When the (010) CdHg2Te3 surface in Imm2, orthorhombic (20.7 Å thick) is calculated with GGA-PBE, the electron affinity (EA) is 4.58 eV. When Mg3ZnGe2Si2N8 in P1, triclinic is calculated with GLLB-SC, the computed VBM–CBM gap is 5.15 eV. When the (10-10) surface of MgAg in R-3m (6.1 Å film) is calculated with PET-OMAD-S (machine-learned potential), the surface energy γ is 0.90 J m⁻². We ran r²SCAN on SnBiSbTe4 in C2/m, monoclinic and found that its heat of formation is -0.06 eV atom⁻¹.